Calculations on the etch step (*Si)(*SiH)Si(OH)2 + H2O(g) + H2O(g) → (*Si)Si(OH)3 + *SiH2 + H2O(g) (H2O breaking the Si-Si chain bond, with a second H2O as the proton's relay; once the site has reacted with 1 H2O) on Si(110) with a single hydrogen atom chemisorbed on each first-layer silicon atom (A<sub>cell</sub> = 1.25 nm²) with HSE06-D3(BJ)//r2SCAN+rVV10 (remark: its k-points omit Γ, so the gap may be too wide) yield a lowest unoccupied level of the slab (after the step, with any gaseous product gone, relative to vacuum) of -2.77 eV.

With r2SCAN+rVV10, we obtain for the reaction B(C2H5)3(g) + NH2* → NH(B(C2H5)2)* + C2H6(g) (exchange with a surface group; the two bonds swap partners) at a surface Al atom on otherwise clean AlN(10-10) (a neighbouring N bears H, 1.23 nm² cell) (remark: its k-points omit Γ, so the gap may be too wide) a lowest unoccupied level of the slab (after the step, with any gaseous product gone, relative to vacuum) of -2.28 eV.

Calculations on the reaction O-TaCl4* + H2O → O-TaCl3(OH)* + HCl (co-reactant's ligand exchange; following O-H* + TaCl5 → O-TaCl4* + HCl; the grafted Ta is bonded to one O and two OH of the surface) on hydroxylated α-Al2O3(0001), with 15.3 bridging OH per nm² (1.37 nm² cell) with HSE06-D3(BJ)//r2SCAN+rVV10 yield a lowest unoccupied level of the slab (after the step, with any gaseous product gone, relative to vacuum) of -3.00 eV.

Calculations on the etch step (*Ge)(*GeH)2GeH + NF2(g) → (*Ge)(*GeH)2Ge• + NHF2(g) (NF2• taking H) on Ge(110), with one H on each top Ge atom (1.36 nm² cell) with r2SCAN+rVV10 (remark: its k-points omit Γ, so the gap may be too wide) yield a lowest unoccupied level of the slab (after the step, with any gaseous product gone, relative to vacuum) of -4.05 eV.

With HSE06-D3(BJ)//r2SCAN+rVV10, we obtain for the reaction O-BEt2* + NH3 → O-BEt(NH2)* + C2H6 (co-reactant's ligand exchange; following O-H* + BEt3 → O-BEt2* + C2H6; the grafted B is bonded to one O of the surface) on α-cristobalite SiO<sub>2</sub>(101) slab with 4.9 single Si–OH groups per square nanometer of surface (A<sub>cell</sub> = 1.63 nm²) a lowest unoccupied level of the slab (after the step, with any gaseous product gone, relative to vacuum) of -1.17 eV.